{"compound": "Si(100)-(2×1), with one Cl on each dimer atom, after 6.8 exchanges per nm² of Cl for F", "system": "one impact of a neutral 25 eV Ar atom, incident along the normal, aimed at a point 0.1 Å from the highest Si atom, on a line that passes 0.59 Å from F 1.5 Å above the top and 0.10 Å from Si at the top, slab at 0 K, depths below the host's highest atom, negative above it", "method": "r2SCAN molecular dynamics", "remark": "one trajectory, not a mean", "depth of the projectile (at 1.2 fs) [Å]": -4.69, "depth of the projectile (at 7.1 fs) [Å]": -4.04, "depth of the projectile (at 13 fs) [Å]": -3.39, "depth of the projectile (at 20.4 fs) [Å]": -2.70, "depth of the projectile (at 30.5 fs) [Å]": -2.13, "depth of the projectile (at 43.4 fs) [Å]": -1.61}